a-In–Ga–Zn–O with cation ratio In:Ga:Zn = 3:1:1, nearest metal to an H on metal at an O vacancy holding one H (charge -1; with two electrons trapped on metals)
functional: r²SCAN
remark: such values missed their lab check; a learned potential made the glass; most sites may ionize in a larger cell; some sites include a lasting rearrangement of the glass; most sites are probably less stable than at charge +1
size of the quadrupole coupling C_Q of ⁷¹Ga (mean over 5 sites where that is Ga): 17.6 MHz
size of the quadrupole coupling C_Q of ⁷¹Ga (lowest of 5 sites where that is Ga): 13.0 MHz
size of the quadrupole coupling C_Q of ⁷¹Ga (highest of 5 sites where that is Ga): 25.3 MHz
scatter (1σ) of the size of the quadrupole coupling C_Q of ⁷¹Ga (over 5 sites where that is Ga): 4.9 MHz